Computed values

With r2SCAN meta-GGA, we obtain for the (101) surface of La2Pd4Pt2B [I4/mmm] (ending in LaPd2Pt over B) an E_vac − EF of 3.9 eV.
With r2SCAN meta-GGA, we obtain for Sc4AgGaAl2(0001) [R-3m, No. 166] (terminated by a half-occupied layer of Ag over Sc) an E_vac − EF of 3.3 eV.
With r2SCAN meta-GGA, we obtain for Ca2MgNi2(001) [Immm, No. 71] (terminated by Ca over MgNi2) an E_vac − EF of 2.4 eV.
Calculations on the (10-1) surface of MgVN2 [P2/c] (ending in MgVN2 over MgVN2) with r2SCAN meta-GGA yield an E_vac − EF of 3.3 eV.
With r2SCAN meta-GGA, we obtain for Fe4AgAl5(001) [P4/mmm, No. 123] (terminated by Al over Fe and Al) an E_vac − EF of 3.2 eV.
Calculations on Y3In5(111) [Cmcm, No. 63] (terminated by In over In and Y) with r2SCAN meta-GGA yield an E_vac − EF of 4.0 eV.
With r2SCAN meta-GGA, we obtain for MnCo3(10-11) [P-6m2, No. 187] (terminated by Co over Co and Co) an E_vac − EF of 4.7 eV.
Calculations on double perovskite Sr2YIrO6(010) [P21/c, No. 14] (terminated by O over O and Sr) with r2SCAN meta-GGA yield an E_vac − EF of 4.6 eV.